Relaxed structures from a DFT study of the reaction O-H* + O-NbF4* → (O)2NbF3* + HF (later ligand exchange; following O-H* + NbF5 → O-NbF4* + HF; the grafted Nb is bonded to one O and one OH of the surface) on amorphous SiO2 with 4.1 OH per nm²

They can include metastable forms and reference structures, such as a clean host or a free molecule. Learned potentials proposed many of the starting structures, and made any amorphous part.

A slab (F4H11NbO60Si29), relaxed in r2SCAN+rVV10 with the first 34 atoms held:
105
Lattice="12.0481 0 0 -0.1842 12.0409 0 0 0 25" pbc="T T F"
H 6.495 8.504 6
H 1.397 2.37 6.221
H 5.891 4.253 6.189
H 11.44 11.547 6.235
O 0.269 11.591 6.618
O 0.771 2.226 6.933
O 8.161 3.645 7.092
H 10.633 4.226 7.212
Si 6.606 3.958 7.436
Si 6.571 8.685 7.449
Si 0.771 0.764 7.654
O 7.192 10.182 7.744
H 2.94 4.14 7.884
Si 9.444 3.98 8.027
O 5.941 2.668 8.148
O 7.549 7.546 8.092
O 5.076 8.57 8.086
O 2.237 0.405 8.21
O 6.488 5.182 8.481
O 9.145 0.083 8.704
O 11.695 0.874 8.784
O 9.067 5.368 8.81
O 3.884 10.753 8.875
O 9.703 2.679 8.951
Si 7.654 6.183 8.968
Si 7.948 10.878 9.001
Si 3.326 0.06 9.347
Si 10.2 1.178 9.301
Si 4.285 9.267 9.312
O 8.806 9.659 9.647
O 2.968 8.441 9.835
O 6.863 11.426 10.101
O 5.329 9.28 10.562
O 2.308 11.819 10.685
Si 3.011 4.301 9.333
O 3.002 5.897 9.472
O 4.471 1.165 9.66
Si 5.36 2.517 9.665
O 4.383 3.751 9.986
O 1.805 3.603 10.163
O 7.323 6.411 10.539
Si 2.842 7.026 10.586
O 6.532 2.622 10.797
O 10.349 1.092 10.901
Si 9.205 9.469 11.211
O 1.405 6.796 11.307
O 10.694 9.992 11.478
O 11.735 3.273 11.56
O 4.131 7.036 11.586
Si 1.302 3.322 11.681
O 9.002 7.956 11.713
Si 7.115 11.487 11.702
O 9.052 3.182 11.756
Si 10.459 2.357 11.918
Si 4.962 8.406 11.915
O 7.964 0.862 12.047
Si 7.622 2.437 11.982
Si 7.657 7.08 11.966
Si 2.016 0.296 12.14
O 8.187 10.359 12.1
O 1.966 1.929 12.217
O 0.333 11.811 12.361
O 6.41 7.994 12.491
O 1.688 4.583 12.659
O 5.876 11.317 12.727
Si 1.18 6.133 12.78
Si 11.438 10.585 12.786
O 3.981 9.273 12.855
O 7.942 6.046 13.178
O 0.277 9.341 13.312
O 2.778 11.641 13.261
O 10.706 1.82 13.408
O 11.72 6.151 13.401
O 7.15 2.776 13.498
O 1.967 7.192 13.743
O 10.353 11.213 13.837
Si 3.382 10.3 13.956
Si 1.188 8.498 14.361
Si 5.971 11.272 14.376
Si 10.336 0.67 14.483
H 8.032 10.388 14.497
Si 8.266 6.49 14.718
O 9.699 7.25 14.717
Si 7.413 1.846 14.816
O 6.257 0.735 14.934
O 8.783 0.978 14.865
Si 11.203 6.688 14.865
O 2.298 9.533 14.886
O 7.15 10.263 14.867
O 4.587 10.696 14.941
H 7.033 8.321 15.219
O 7.115 7.37 15.39
O 0.135 7.865 15.416
O 8.514 5.14 15.635
H 7.862 4.385 15.679
O 11.304 0.689 15.764
O 7.261 2.935 16.012
O 11.197 5.49 15.957
H 11.224 1.475 16.317
F 10.2 3.064 16.506
H 7.551 2.776 16.918
Nb 10.046 4.802 17.3
F 9.518 6.514 17.818
F 8.479 4.089 18.109
F 11.253 4.483 18.651

A slab (F4H11NbO60Si29), relaxed in r2SCAN+rVV10 with the first 34 atoms held:
105
Lattice="12.0481 0 0 -0.1842 12.0409 0 0 0 25" pbc="T T F"
H 6.495 8.504 6
H 1.397 2.37 6.221
H 5.891 4.253 6.189
H 11.44 11.547 6.235
O 0.269 11.591 6.618
O 0.771 2.226 6.933
O 8.161 3.645 7.092
H 10.633 4.226 7.212
Si 6.606 3.958 7.436
Si 6.571 8.685 7.449
Si 0.771 0.764 7.654
O 7.192 10.182 7.744
H 2.94 4.14 7.884
Si 9.444 3.98 8.027
O 5.941 2.668 8.148
O 7.549 7.546 8.092
O 5.076 8.57 8.086
O 2.237 0.405 8.21
O 6.488 5.182 8.481
O 9.145 0.083 8.704
O 11.695 0.874 8.784
O 9.067 5.368 8.81
O 3.884 10.753 8.875
O 9.703 2.679 8.951
Si 7.654 6.183 8.968
Si 7.948 10.878 9.001
Si 3.326 0.06 9.347
Si 10.2 1.178 9.301
Si 4.285 9.267 9.312
O 8.806 9.659 9.647
O 2.968 8.441 9.835
O 6.863 11.426 10.101
O 5.329 9.28 10.562
O 2.308 11.819 10.685
Si 2.996 4.29 9.33
O 2.981 5.885 9.457
O 4.476 1.166 9.665
Si 5.36 2.524 9.675
O 4.375 3.754 9.984
O 1.796 3.563 10.147
O 7.315 6.445 10.525
Si 2.844 7.017 10.573
O 10.306 1.073 10.905
O 6.502 2.656 10.855
Si 9.225 9.493 11.208
O 1.41 6.789 11.292
O 10.717 9.998 11.471
O 11.73 3.221 11.567
O 4.15 7.012 11.552
Si 1.301 3.286 11.672
O 9.007 7.986 11.72
Si 7.094 11.464 11.706
O 9.033 3.161 11.793
Si 10.442 2.327 11.932
Si 7.653 7.123 11.941
Si 4.948 8.396 11.905
Si 7.595 2.443 12.039
O 7.862 0.862 12.101
O 8.23 10.402 12.097
Si 2.025 0.271 12.15
O 1.974 1.904 12.225
O 0.343 11.785 12.369
O 6.403 8.015 12.489
O 1.696 4.555 12.624
Si 1.168 6.098 12.75
O 5.856 11.194 12.707
O 3.921 9.221 12.832
Si 11.472 10.542 12.795
O 7.951 6.058 13.109
O 11.698 6.122 13.326
O 0.279 9.276 13.299
O 2.77 11.596 13.274
O 10.673 1.777 13.42
O 7.215 2.777 13.617
O 1.958 7.127 13.739
O 10.428 11.159 13.893
Si 3.336 10.228 13.96
Si 1.149 8.409 14.37
Si 5.935 11.176 14.356
Si 10.343 0.616 14.496
H 7.557 4.265 14.635
H 8.036 10.465 14.641
Si 8.201 6.378 14.691
O 8.758 0.793 14.811
O 6.199 0.663 14.85
Si 7.419 1.697 14.87
Si 11.288 6.431 14.904
O 9.722 6.81 14.927
O 2.253 9.463 14.892
O 7.137 10.215 14.886
O 4.564 10.591 14.932
H 7.161 8.34 15.236
O 7.91 4.868 15.323
O 7.16 7.378 15.362
O 0.088 7.748 15.392
O 11.244 0.756 15.816
O 11.689 5.191 15.829
H 11.055 4.524 16.126
O 7.377 2.537 16.241
H 11.102 1.547 16.348
F 9.898 3.281 16.586
Nb 8.172 3.901 17.304
F 9.043 5.541 17.529
F 6.546 4.62 17.823
F 8.493 3.034 18.895

A slab (F4H11NbO60Si29), relaxed in r2SCAN+rVV10 with the first 34 atoms held:
105
Lattice="12.0481 0 0 -0.1842 12.0409 0 0 0 25" pbc="T T F"
H 6.495 8.504 6
H 1.397 2.37 6.221
H 5.891 4.253 6.189
H 11.44 11.547 6.235
O 0.269 11.591 6.618
O 0.771 2.226 6.933
O 8.161 3.645 7.092
H 10.633 4.226 7.212
Si 6.606 3.958 7.436
Si 6.571 8.685 7.449
Si 0.771 0.764 7.654
O 7.192 10.182 7.744
H 2.94 4.14 7.884
Si 9.444 3.98 8.027
O 5.941 2.668 8.148
O 7.549 7.546 8.092
O 5.076 8.57 8.086
O 2.237 0.405 8.21
O 6.488 5.182 8.481
O 9.145 0.083 8.704
O 11.695 0.874 8.784
O 9.067 5.368 8.81
O 3.884 10.753 8.875
O 9.703 2.679 8.951
Si 7.654 6.183 8.968
Si 7.948 10.878 9.001
Si 3.326 0.06 9.347
Si 10.2 1.178 9.301
Si 4.285 9.267 9.312
O 8.806 9.659 9.647
O 2.968 8.441 9.835
O 6.863 11.426 10.101
O 5.329 9.28 10.562
O 2.308 11.819 10.685
Si 2.997 4.289 9.33
O 2.988 5.885 9.455
O 4.476 1.164 9.664
Si 5.361 2.523 9.675
O 4.375 3.751 9.985
O 1.796 3.567 10.15
O 7.311 6.446 10.524
Si 2.849 7.016 10.569
O 10.304 1.072 10.905
O 6.502 2.652 10.855
Si 9.224 9.491 11.208
O 1.414 6.789 11.285
O 10.715 9.996 11.474
O 11.728 3.218 11.567
O 4.152 7.012 11.552
Si 1.298 3.286 11.673
O 9.006 7.983 11.717
Si 7.093 11.461 11.706
O 9.032 3.159 11.792
Si 10.441 2.324 11.934
Si 7.651 7.122 11.939
Si 4.949 8.397 11.906
Si 7.595 2.439 12.041
O 7.862 0.858 12.105
O 8.227 10.397 12.098
Si 2.022 0.27 12.15
O 1.973 1.903 12.224
O 0.341 11.784 12.37
O 6.403 8.015 12.492
O 1.689 4.557 12.625
Si 1.168 6.102 12.742
O 5.855 11.19 12.708
O 3.92 9.219 12.833
Si 11.466 10.545 12.799
O 7.949 6.052 13.104
O 11.692 6.139 13.303
O 0.274 9.279 13.305
O 2.767 11.594 13.274
O 10.667 1.772 13.419
O 7.217 2.776 13.617
O 1.954 7.127 13.738
O 10.421 11.161 13.895
Si 3.335 10.228 13.961
Si 1.147 8.41 14.37
Si 5.935 11.169 14.356
Si 10.339 0.618 14.504
H 7.679 4.235 14.616
H 8.03 10.424 14.622
Si 8.213 6.367 14.683
O 8.757 0.807 14.83
O 6.198 0.658 14.851
Si 7.411 1.699 14.875
Si 11.256 6.46 14.861
O 9.707 6.91 14.893
O 2.253 9.461 14.894
O 7.13 10.201 14.888
O 4.561 10.59 14.933
O 8.049 4.834 15.299
H 7.117 8.267 15.276
O 7.129 7.304 15.382
O 0.084 7.744 15.391
O 11.559 5.118 15.686
O 11.247 0.757 15.818
O 7.34 2.554 16.238
H 11.085 1.541 16.357
H 11.068 4.901 16.484
F 9.873 3.1 16.785
Nb 8.179 3.878 17.314
F 9.206 5.449 17.527
F 6.612 4.794 17.711
F 8.268 3.072 18.965

A slab (F4H11NbO60Si29), relaxed in r2SCAN+rVV10 with the first 34 atoms held:
105
Lattice="12.0481 0 0 -0.1842 12.0409 0 0 0 25" pbc="T T F"
H 6.495 8.504 6
H 1.397 2.37 6.221
H 5.891 4.253 6.189
H 11.44 11.547 6.236
O 0.269 11.59 6.618
O 0.771 2.226 6.933
O 8.161 3.645 7.092
H 10.634 4.226 7.212
Si 6.606 3.958 7.436
Si 6.571 8.685 7.449
Si 0.771 0.764 7.654
O 7.192 10.182 7.744
H 2.94 4.14 7.884
Si 9.444 3.98 8.027
O 5.941 2.668 8.148
O 7.549 7.546 8.092
O 5.076 8.57 8.086
O 2.237 0.405 8.21
O 6.488 5.182 8.481
O 9.145 0.083 8.704
O 11.695 0.874 8.784
O 9.067 5.368 8.81
O 3.884 10.753 8.875
O 9.703 2.679 8.951
Si 7.654 6.183 8.968
Si 7.948 10.878 9
Si 3.326 0.06 9.346
Si 10.2 1.178 9.301
Si 4.285 9.267 9.312
O 8.806 9.659 9.647
O 2.968 8.441 9.835
O 6.863 11.426 10.101
O 5.329 9.28 10.562
O 2.308 11.819 10.685
Si 3.011 4.301 9.333
O 3.003 5.896 9.471
O 4.471 1.165 9.66
Si 5.361 2.517 9.665
O 4.383 3.751 9.986
O 1.805 3.603 10.162
O 7.324 6.412 10.539
Si 2.843 7.026 10.585
O 6.532 2.622 10.798
O 10.349 1.092 10.901
Si 9.205 9.469 11.212
O 1.406 6.795 11.306
O 10.693 9.992 11.479
O 11.736 3.273 11.559
O 4.131 7.036 11.586
Si 1.303 3.322 11.68
O 9.003 7.956 11.714
Si 7.115 11.486 11.703
O 9.052 3.182 11.754
Si 10.46 2.357 11.917
Si 4.962 8.406 11.915
O 7.963 0.862 12.047
Si 7.623 2.437 11.982
Si 7.657 7.08 11.965
Si 2.015 0.295 12.14
O 8.188 10.36 12.1
O 1.966 1.928 12.217
O 0.332 11.811 12.361
O 6.41 7.993 12.491
O 1.69 4.583 12.658
O 5.876 11.316 12.727
Si 1.18 6.132 12.779
Si 11.437 10.585 12.787
O 3.98 9.271 12.855
O 7.942 6.045 13.177
O 0.275 9.34 13.314
O 2.777 11.641 13.261
O 10.705 1.821 13.407
O 11.72 6.15 13.4
O 7.152 2.777 13.498
O 1.967 7.192 13.741
O 10.352 11.213 13.839
Si 3.382 10.299 13.956
Si 1.187 8.497 14.362
Si 5.97 11.272 14.376
Si 10.336 0.672 14.483
H 8.037 10.4 14.525
Si 8.267 6.488 14.718
O 9.7 7.248 14.717
Si 7.413 1.846 14.816
O 6.257 0.736 14.932
O 8.783 0.978 14.867
Si 11.203 6.685 14.864
O 2.298 9.532 14.886
O 7.147 10.263 14.871
O 4.586 10.697 14.94
H 7.032 8.318 15.217
O 7.116 7.368 15.39
O 0.135 7.863 15.416
O 8.514 5.138 15.634
H 7.862 4.383 15.679
O 11.305 0.691 15.764
O 7.261 2.935 16.012
O 11.198 5.486 15.954
H 11.224 1.475 16.319
F 10.198 3.063 16.513
H 7.546 2.772 16.919
Nb 10.045 4.804 17.299
F 9.522 6.519 17.811
F 8.477 4.099 18.11
F 11.25 4.486 18.652

A slab (F3H10NbO60Si29), relaxed in r2SCAN+rVV10 with the first 34 atoms held:
103
Lattice="12.0481 0 0 -0.1842 12.0409 0 0 0 25" pbc="T T F"
H 6.495 8.504 6
H 1.397 2.37 6.221
H 5.891 4.253 6.189
H 11.44 11.547 6.236
O 0.269 11.59 6.618
O 0.771 2.226 6.933
O 8.161 3.645 7.092
H 10.634 4.226 7.212
Si 6.606 3.958 7.436
Si 6.571 8.685 7.449
Si 0.771 0.764 7.654
O 7.192 10.182 7.744
H 2.94 4.14 7.884
Si 9.444 3.98 8.027
O 5.941 2.668 8.148
O 7.549 7.546 8.092
O 5.076 8.57 8.086
O 2.237 0.405 8.21
O 6.488 5.182 8.481
O 9.145 0.083 8.704
O 11.695 0.874 8.784
O 9.067 5.368 8.81
O 3.884 10.753 8.875
O 9.703 2.679 8.951
Si 7.654 6.183 8.968
Si 7.948 10.878 9
Si 3.326 0.06 9.346
Si 10.2 1.178 9.301
Si 4.285 9.267 9.312
O 8.806 9.659 9.647
O 2.968 8.441 9.835
O 6.863 11.426 10.101
O 5.329 9.28 10.562
O 2.308 11.819 10.685
Si 3.019 4.296 9.332
O 3.009 5.891 9.471
O 4.472 1.165 9.662
Si 5.367 2.516 9.669
O 4.393 3.753 9.987
O 1.82 3.58 10.157
O 7.316 6.397 10.54
Si 2.843 7.023 10.581
O 6.535 2.625 10.809
O 10.354 1.085 10.9
Si 9.197 9.463 11.213
O 1.403 6.785 11.292
O 11.739 3.269 11.537
O 10.695 9.95 11.49
O 4.124 7.041 11.59
Si 1.306 3.304 11.671
O 8.989 7.948 11.697
Si 7.115 11.496 11.704
O 9.066 3.183 11.758
Si 10.471 2.352 11.91
Si 4.957 8.41 11.916
O 7.98 0.867 12.035
Si 7.634 2.441 11.989
Si 7.643 7.08 11.96
Si 2.004 0.272 12.142
O 8.18 10.36 12.1
O 1.945 1.905 12.223
O 0.33 11.76 12.349
O 6.407 8.008 12.476
O 1.694 4.564 12.646
O 5.872 11.375 12.737
Si 1.172 6.11 12.759
Si 11.448 10.532 12.795
O 3.996 9.276 12.875
O 7.909 6.081 13.205
O 11.702 6.131 13.347
O 2.748 11.613 13.274
O 10.741 1.81 13.397
O 0.264 9.291 13.358
O 7.193 2.779 13.517
O 1.971 7.15 13.73
O 10.377 11.182 13.843
Si 3.369 10.284 13.977
Si 1.182 8.428 14.389
Si 5.945 11.351 14.388
Si 10.383 0.645 14.462
H 8.033 10.543 14.576
Si 8.215 6.65 14.712
O 9.698 7.324 14.65
O 8.825 0.924 14.821
Si 7.499 1.851 14.832
Si 11.146 6.619 14.817
O 2.302 9.474 14.9
O 7.137 10.355 14.881
O 4.566 10.753 14.946
O 6.271 0.811 14.962
H 7.073 8.586 15.11
O 7.111 7.633 15.306
O 0.141 7.726 15.424
O 11.35 0.685 15.743
O 10.934 5.332 15.778
O 8.283 5.39 15.753
O 7.664 2.813 16.133
H 11.256 1.429 16.345
H 6.937 3.403 16.355
Nb 9.532 4.657 16.949
F 10.342 2.965 16.96
F 10.198 5.852 18.19
F 8.234 4.299 18.261

A slab (F3H10NbO60Si29), relaxed in r2SCAN+rVV10 with the first 34 atoms held:
103
Lattice="12.0481 0 0 -0.1842 12.0409 0 0 0 25" pbc="T T F"
H 6.495 8.504 6
H 1.397 2.37 6.221
H 5.891 4.253 6.189
H 11.44 11.547 6.236
O 0.269 11.59 6.618
O 0.771 2.226 6.933
O 8.161 3.645 7.092
H 10.634 4.226 7.212
Si 6.606 3.958 7.436
Si 6.571 8.685 7.449
Si 0.771 0.764 7.654
O 7.192 10.182 7.744
H 2.94 4.14 7.884
Si 9.444 3.98 8.027
O 5.941 2.668 8.148
O 7.549 7.546 8.092
O 5.076 8.57 8.086
O 2.237 0.405 8.21
O 6.488 5.182 8.481
O 9.145 0.083 8.704
O 11.695 0.874 8.784
O 9.067 5.368 8.81
O 3.884 10.753 8.875
O 9.703 2.679 8.951
Si 7.654 6.183 8.968
Si 7.948 10.878 9
Si 3.326 0.06 9.346
Si 10.2 1.178 9.301
Si 4.285 9.267 9.312
O 8.806 9.659 9.647
O 2.968 8.441 9.835
O 6.863 11.426 10.101
O 5.329 9.28 10.562
O 2.308 11.819 10.685
Si 3.02 4.293 9.331
O 3.002 5.89 9.472
O 4.471 1.167 9.661
Si 5.369 2.516 9.667
O 4.396 3.755 9.987
O 1.825 3.573 10.154
O 7.296 6.39 10.538
Si 2.825 7.022 10.577
O 6.548 2.632 10.79
O 10.357 1.082 10.898
Si 9.194 9.466 11.214
O 1.386 6.786 11.289
O 11.742 3.276 11.526
O 10.695 9.932 11.504
O 4.103 7.046 11.593
Si 1.306 3.301 11.667
O 8.977 7.942 11.685
Si 7.114 11.494 11.721
O 9.08 3.179 11.757
Si 10.483 2.346 11.912
Si 7.643 7.073 11.946
Si 4.933 8.415 11.906
O 7.975 0.873 12.037
Si 7.641 2.448 11.975
Si 1.998 0.269 12.14
O 8.167 10.344 12.091
O 1.938 1.902 12.223
O 0.335 11.739 12.336
O 6.375 7.97 12.489
O 1.702 4.566 12.637
Si 1.172 6.108 12.759
Si 11.434 10.535 12.811
O 5.891 11.368 12.78
O 4.017 9.277 12.903
O 7.919 6.087 13.204
O 2.748 11.616 13.269
O 10.783 1.802 13.389
O 11.711 6.11 13.37
O 0.245 9.293 13.396
O 7.176 2.833 13.482
O 1.974 7.157 13.72
O 10.372 11.205 13.837
Si 3.381 10.306 13.99
H 6.469 7.912 14.41
Si 1.188 8.431 14.399
Si 5.972 11.405 14.444
Si 10.364 0.656 14.465
O 9.731 7.357 14.649
Si 8.254 6.7 14.683
O 8.838 1.062 14.817
Si 7.489 1.926 14.812
Si 11.16 6.609 14.836
O 2.316 9.474 14.9
O 6.253 0.9 14.955
O 7.237 10.621 15.025
O 4.565 10.797 14.957
O 7.162 7.839 15.081
H 7.299 9.656 15.099
O 0.174 7.695 15.445
O 11.321 0.683 15.757
O 10.869 5.329 15.786
O 8.228 5.549 15.825
O 7.655 2.943 16.087
H 11.205 1.413 16.372
H 6.878 3.425 16.387
F 10.267 2.97 16.981
Nb 9.457 4.658 16.958
F 10.19 5.767 18.236
F 8.137 4.345 18.258

A slab (F3H10NbO60Si29), relaxed in r2SCAN+rVV10 with the first 34 atoms held:
103
Lattice="12.0481 0 0 -0.1842 12.0409 0 0 0 25" pbc="T T F"
H 6.495 8.504 6
H 1.397 2.37 6.221
H 5.891 4.253 6.189
H 11.44 11.547 6.236
O 0.269 11.59 6.618
O 0.771 2.226 6.933
O 8.161 3.645 7.092
H 10.634 4.226 7.212
Si 6.606 3.958 7.436
Si 6.571 8.685 7.449
Si 0.771 0.764 7.654
O 7.192 10.182 7.744
H 2.94 4.14 7.884
Si 9.444 3.98 8.027
O 5.941 2.668 8.148
O 7.549 7.546 8.092
O 5.076 8.57 8.086
O 2.237 0.405 8.21
O 6.488 5.182 8.481
O 9.145 0.083 8.704
O 11.695 0.874 8.784
O 9.067 5.368 8.81
O 3.884 10.753 8.875
O 9.703 2.679 8.951
Si 7.654 6.183 8.968
Si 7.948 10.878 9
Si 3.326 0.06 9.346
Si 10.2 1.178 9.301
Si 4.285 9.267 9.312
O 8.806 9.659 9.647
O 2.968 8.441 9.835
O 6.863 11.426 10.101
O 5.329 9.28 10.562
O 2.308 11.819 10.685
Si 3.025 4.294 9.333
O 3.017 5.889 9.479
O 4.473 1.165 9.662
Si 5.371 2.512 9.668
O 4.398 3.75 9.99
O 1.824 3.575 10.152
O 7.305 6.387 10.542
Si 2.842 7.024 10.583
O 6.547 2.624 10.798
O 10.356 1.08 10.898
Si 9.192 9.459 11.213
O 1.4 6.783 11.29
O 11.74 3.274 11.53
O 10.695 9.924 11.493
O 4.115 7.052 11.601
Si 1.305 3.298 11.664
O 8.986 7.936 11.689
Si 7.113 11.49 11.718
O 9.079 3.175 11.765
Si 10.483 2.341 11.914
Si 7.632 7.09 11.948
Si 4.949 8.423 11.919
O 7.982 0.864 12.042
Si 7.642 2.437 11.98
Si 1.99 0.266 12.136
O 8.168 10.342 12.091
O 1.933 1.898 12.221
O 0.325 11.736 12.323
O 6.4 8.012 12.473
O 1.704 4.558 12.639
Si 1.178 6.101 12.753
Si 11.439 10.522 12.797
O 5.875 11.381 12.761
O 4.004 9.287 12.892
O 7.884 6.105 13.218
O 2.724 11.613 13.276
O 10.781 1.793 13.391
O 11.709 6.102 13.35
O 0.253 9.28 13.38
O 7.186 2.806 13.497
O 1.972 7.141 13.729
O 10.38 11.183 13.832
Si 3.366 10.301 13.986
Si 1.185 8.418 14.394
Si 5.954 11.391 14.423
Si 10.384 0.633 14.46
O 9.715 7.33 14.637
Si 8.237 6.672 14.697
O 8.859 1.023 14.835
Si 7.514 1.893 14.817
Si 11.15 6.595 14.811
H 7.234 9.586 14.812
O 2.307 9.463 14.903
O 6.28 0.867 14.979
O 7.198 10.543 14.971
O 4.541 10.815 14.952
O 7.145 7.792 15.16
O 0.156 7.683 15.432
O 11.356 0.657 15.741
O 10.861 5.302 15.755
O 8.224 5.51 15.832
O 7.689 2.919 16.09
H 6.98 7.851 16.105
H 6.922 3.449 16.332
H 11.253 1.39 16.354
Nb 9.48 4.606 16.936
F 10.298 2.924 16.975
F 10.231 5.708 18.214
F 8.159 4.339 18.251

A slab (F3H10NbO60Si29), relaxed in r2SCAN+rVV10 with the first 34 atoms held:
103
Lattice="12.0481 0 0 -0.1842 12.0409 0 0 0 25" pbc="T T F"
H 6.495 8.504 6
H 1.397 2.37 6.221
H 5.891 4.253 6.189
H 11.44 11.547 6.236
O 0.269 11.59 6.618
O 0.771 2.226 6.933
O 8.161 3.645 7.092
H 10.634 4.226 7.212
Si 6.606 3.958 7.436
Si 6.571 8.685 7.449
Si 0.771 0.764 7.654
O 7.192 10.182 7.744
H 2.94 4.14 7.884
Si 9.444 3.98 8.027
O 5.941 2.668 8.148
O 7.549 7.546 8.092
O 5.076 8.57 8.086
O 2.237 0.405 8.21
O 6.488 5.182 8.481
O 9.145 0.083 8.704
O 11.695 0.874 8.784
O 9.067 5.368 8.81
O 3.884 10.753 8.875
O 9.703 2.679 8.951
Si 7.654 6.183 8.968
Si 7.948 10.878 9
Si 3.326 0.06 9.346
Si 10.2 1.178 9.301
Si 4.285 9.267 9.312
O 8.806 9.659 9.647
O 2.968 8.441 9.835
O 6.863 11.426 10.101
O 5.329 9.28 10.562
O 2.308 11.819 10.685
Si 3.011 4.297 9.341
O 2.967 5.889 9.512
O 4.473 1.17 9.668
Si 5.372 2.521 9.675
O 4.395 3.76 9.983
O 1.824 3.567 10.174
O 7.313 6.399 10.538
Si 2.827 7.035 10.614
O 6.54 2.645 10.824
O 10.361 1.067 10.888
Si 9.212 9.462 11.206
O 1.407 6.807 11.376
O 10.724 9.917 11.463
O 11.739 3.265 11.559
O 4.121 7.055 11.606
Si 1.304 3.297 11.688
O 9.002 7.947 11.685
Si 7.132 11.496 11.706
O 9.097 3.156 11.796
Si 10.495 2.309 11.925
Si 4.965 8.418 11.92
O 7.994 0.87 12.005
Si 7.65 2.441 11.996
Si 7.652 7.09 11.95
Si 2.016 0.267 12.146
O 8.206 10.367 12.096
O 1.938 1.896 12.238
O 0.367 11.703 12.351
O 6.421 8.024 12.465
O 1.69 4.554 12.672
Si 1.186 6.099 12.835
Si 11.495 10.463 12.771
O 5.91 11.398 12.772
O 4.023 9.292 12.89
O 7.923 6.106 13.199
O 10.857 1.639 13.333
O 0.338 9.219 13.291
O 2.787 11.638 13.274
O 7.211 2.744 13.539
O 11.733 6.106 13.49
O 2.004 7.117 13.82
O 10.436 11.055 13.86
Si 3.4 10.311 13.983
Si 10.445 0.539 14.433
Si 1.229 8.438 14.404
Si 5.979 11.369 14.422
O 8.862 0.809 14.729
F 9.679 3.454 14.675
Si 8.193 6.691 14.706
O 9.691 7.362 14.675
H 8.065 10.592 14.685
Si 7.596 1.809 14.817
Si 11.149 6.714 14.902
O 2.326 9.508 14.903
O 7.157 10.361 14.917
O 6.337 0.816 15.042
O 4.589 10.784 14.962
H 7.079 8.644 15.092
O 7.088 7.687 15.271
O 0.152 7.827 15.465
O 11.356 0.596 15.747
O 8.247 5.433 15.724
O 10.948 5.522 16.021
O 7.811 2.736 16.183
H 11.289 1.38 16.312
Nb 9.582 4.278 16.38
H 7.103 2.775 16.833
F 10.724 2.858 17.006
F 8.921 4.389 18.123

A slab (F3H10NbO60Si29), relaxed in r2SCAN+rVV10 with the first 34 atoms held:
103
Lattice="12.0481 0 0 -0.1842 12.0409 0 0 0 25" pbc="T T F"
H 6.495 8.504 6
H 1.397 2.37 6.221
H 5.891 4.253 6.189
H 11.44 11.547 6.236
O 0.269 11.59 6.618
O 0.771 2.226 6.933
O 8.161 3.645 7.092
H 10.634 4.226 7.212
Si 6.606 3.958 7.436
Si 6.571 8.685 7.449
Si 0.771 0.764 7.654
O 7.192 10.182 7.744
H 2.94 4.14 7.884
Si 9.444 3.98 8.027
O 5.941 2.668 8.148
O 7.549 7.546 8.092
O 5.076 8.57 8.086
O 2.237 0.405 8.21
O 6.488 5.182 8.481
O 9.145 0.083 8.704
O 11.695 0.874 8.784
O 9.067 5.368 8.81
O 3.884 10.753 8.875
O 9.703 2.679 8.951
Si 7.654 6.183 8.968
Si 7.948 10.878 9
Si 3.326 0.06 9.346
Si 10.2 1.178 9.301
Si 4.285 9.267 9.312
O 8.806 9.659 9.647
O 2.968 8.441 9.835
O 6.863 11.426 10.101
O 5.329 9.28 10.562
O 2.308 11.819 10.685
Si 3.018 4.296 9.332
O 3.007 5.891 9.472
O 4.472 1.166 9.662
Si 5.367 2.516 9.669
O 4.392 3.753 9.987
O 1.82 3.578 10.156
O 7.314 6.397 10.54
Si 2.843 7.023 10.582
O 6.534 2.628 10.811
O 10.355 1.086 10.9
Si 9.196 9.463 11.213
O 1.403 6.786 11.293
O 11.739 3.271 11.54
O 10.695 9.949 11.49
O 4.125 7.04 11.589
Si 1.306 3.303 11.671
O 8.989 7.947 11.698
Si 7.116 11.496 11.705
O 9.067 3.183 11.759
Si 10.47 2.352 11.91
Si 4.956 8.41 11.915
O 7.979 0.868 12.033
Si 7.634 2.442 11.989
Si 7.643 7.08 11.959
Si 2.004 0.271 12.142
O 8.182 10.361 12.1
O 1.943 1.904 12.224
O 0.331 11.757 12.348
O 6.407 8.008 12.476
O 1.695 4.564 12.644
O 5.873 11.373 12.738
Si 1.173 6.109 12.759
Si 11.449 10.529 12.794
O 3.995 9.275 12.874
O 7.908 6.08 13.203
O 11.704 6.128 13.349
O 2.749 11.613 13.274
O 10.741 1.809 13.397
O 0.267 9.288 13.356
O 7.196 2.778 13.519
O 1.972 7.146 13.733
O 10.381 11.178 13.847
Si 3.369 10.283 13.976
Si 1.184 8.426 14.39
Si 5.944 11.35 14.389
Si 10.383 0.642 14.461
H 8.037 10.561 14.614
Si 8.214 6.647 14.71
O 9.697 7.321 14.651
O 8.821 0.914 14.812
Si 7.499 1.847 14.832
Si 11.147 6.618 14.817
O 2.301 9.474 14.899
O 7.135 10.356 14.887
O 4.566 10.75 14.944
O 6.267 0.811 14.962
H 7.071 8.582 15.108
O 7.11 7.63 15.304
O 0.141 7.727 15.424
O 11.341 0.688 15.747
O 8.282 5.385 15.749
O 10.937 5.335 15.782
O 7.675 2.798 16.139
H 11.246 1.437 16.345
H 6.934 3.347 16.413
F 10.353 2.981 16.974
Nb 9.529 4.667 16.951
F 10.164 5.891 18.179
F 8.24 4.281 18.265
